Computed values

monoclinic AlGeSiO6 [P2], -0.8% biaxial strain in the (001) plane by PBEsol => density of states within about 0.2 eV of the Fermi level 0.752 states/eV per atom
tetragonal V2RuFe [P4/mmm], -0.8% biaxial strain in the (100) plane by PBE => density of states within about 0.2 eV of the Fermi level 1.195 states/eV per atom, spin polarisation near the Fermi level 43.22 %, largest spin moment on one atom 1.337 μB
cubic Li2CuGe [F-43m] by AM05 => density of states within about 0.2 eV of the Fermi level 0.254 states/eV per atom, mean Fermi velocity 9.493 10⁵ m/s
rhombohedral ordered HgS0.5Te0.5 [R3m] by r2SCAN => density of states within about 0.2 eV of the Fermi level 0.063 states/eV per atom
tetragonal Si2CGe [P-4m2], +2% uniaxial strain along [110] by PBEsol (remark: doubtful) => density of states within about 0.2 eV of the Fermi level 0.098 states/eV per atom
FeGe2 [P4/mmm] by r2SCAN => density of states within about 0.2 eV of the Fermi level 0.440 states/eV per atom, mean Fermi velocity 3.827 10⁵ m/s, spin polarisation near the Fermi level -36.22 %, largest spin moment on one atom 1.825 μB; vs expt.: FeGe2 (I4/mcm): ordered moment = 1 μB (for Fe, 4.2 K, approximate)
CaF2-type CoSi2 by r2SCAN => density of states within about 0.2 eV of the Fermi level 0.324 states/eV per atom, mean Fermi velocity 7.837 10⁵ m/s
cubic Si4Ge3C [P-43m], +2% biaxial strain in the (111) plane by PBEsol (remark: doubtful) => density of states within about 0.2 eV of the Fermi level 0.071 states/eV per atom
orthorhombic TiSnAs2Se2 [Imm2] by optB88-vdW => density of states within about 0.2 eV of the Fermi level 0.703 states/eV per atom
trigonal Mo3RuNi2Si3 [P3m1] by LDA => density of states within about 0.2 eV of the Fermi level 0.317 states/eV per atom
TaWSi4 [C2/m] by PBEsol => density of states within about 0.2 eV of the Fermi level 0.242 states/eV per atom
SrHf5 [P2/m], +1.5% uniaxial strain along [010] by LDA => density of states within about 0.2 eV of the Fermi level 1.261 states/eV per atom
cubic NbN [Fm-3m], at 3 GPa by r2SCAN => density of states within about 0.2 eV of the Fermi level 0.495 states/eV per atom
orthorhombic Ru2PS [Pmm2] by LDA => density of states within about 0.2 eV of the Fermi level 0.573 states/eV per atom, mean Fermi velocity 3.326 10⁵ m/s
rhombohedral CdMnO2 [R-3m], -1.2% biaxial strain in the (0001) plane by PBEsol (remark: doubtful) => density of states within about 0.2 eV of the Fermi level 0.179 states/eV per atom, spin polarisation near the Fermi level 84.11 %
rhombohedral Hf3V2CN4 [R-3m] by PBE => density of states within about 0.2 eV of the Fermi level 0.455 states/eV per atom